Simulation summary

When zirconium nickel sulfide (Zr₂NiS₄) (Cm) is calculated with TM (remark: doubtful: it includes the strain energy of another functional's geometry), the ΔEf is -1.5 eV per atom. When copper scandium indium oxide (Cu₃Sc₂InO₆) (C2/m) is calculated with LAK (remark: doubtful: it includes the strain energy of another functional's geometry), the ΔEf is -2.3 eV per atom. When InGa₄P₄Sb (Imm2) is calculated with r²SCAN, the ΔEf is -0.4 eV per atom. We ran SevenNet-l3i5 (machine-learned potential) on As₄Se₃O₄ (Amm2) (remark: doubtful: it relaxed to a cell whose proportions differ from the given one's by over 8%) and found that its ΔEf is -0.5 eV per atom. We ran GGA-PBEsol on zirconium tantalum aluminum carbide (ZrTaAlC) (P6₃mc) and found that its ΔEf is -0.7 eV per atom. We ran PET-MAD-S 1.6 (machine-learned potential) on VIr5 (Cmmm) and found that its ΔEf is -0.3 eV per atom. We ran MS-B86bl on Al₂AsSb (Pm) and found that its ΔEf is -0.3 eV per atom. When an atomically thin sheet of GeBiTe₃ (P2₁/m) (1 ML) is calculated with LDA, the ΔEf is 0.0 eV per atom. When intermetallic Ca₂MgRh₃ (P6₃/mmc) is calculated with HSE (remark: doubtful: it includes the strain energy of another functional's geometry), the ΔEf is -0.5 eV per atom. We ran LDA on barium copper antimonide (BaCu₂Sb₂) (P4/nmm) (remark: doubtful: it includes the strain energy of another functional's geometry) and found that its ΔEf is -0.5 eV per atom. We ran GGA-PBEsol on intermetallic Ta₃Fe₃Co₅Sn (Cm) and found that its ΔEf is -0.2 eV per atom. We ran LDA on a sheet of CuAsF5 (C2/c) (1 layer) (remark: not the ground state; doubtful: it includes the strain energy of another functional's geometry) and found that its ΔEf is -1.8 eV per atom. We ran GGA-PBEsol on intermetallic Ni₄Cu₃Zn (I4/mmm) and found that its ΔEf is 0.0 eV per atom. We ran mBEEF on zirconium titanium germanide (ZrTiGe) (P6̄2m) (remark: doubtful: it includes the strain energy of another functional's geometry) and found that its ΔEf is -0.8 eV per atom. When beryllium zinc telluride (BeZn₇Te₈) (Amm2) is calculated with r²SCAN, the ΔEf is -0.5 eV per atom. When intermetallic Ti₅V₇ (P3̄m1) is calculated with PET-OMat-S (machine-learned potential), the ΔEf is 0.1 eV per atom.